{"formula": "(010)-oriented orthorhombic Hf2O7Sr3 surface", "sg": "Ccce, #68", "case": "terminated by O over Sr, from the bulk band edges", "xc": "HSE06", "EA [eV]": -0.70}
{"formula": "(100)-oriented ordered inverse spinel zinc orthostannate surface", "sg": "P4_122, #91", "case": "terminated by a half layer of Zn2O4 over ZnSn, from the bulk band edges", "experimental value": "Zn2SnO4 (Fd-3m): electron affinity = 4.1 eV", "xc": "r²SCAN", "EA [eV]": 4.30}